DFT results

Within r2SCAN+rVV10, a free-standing (111) film of 5 cation layers cut from cubic P-43m ZrO2 (with 4 H2O taken up on each face per 45 Å² cell) (remark: not checked against measurements; the film left that phase as it relaxed, and what it became depends on the search) is found to have an excess stress per face along the cell's 7.22 Å edge (positive if tensile) of -1.39 N/m, an excess stress per face perpendicular to the cell's 7.22 Å edge (positive if tensile) of -0.28 N/m and a magnitude of the shear excess stress per face along the cell's 7.22 Å edge of 0.02 N/m.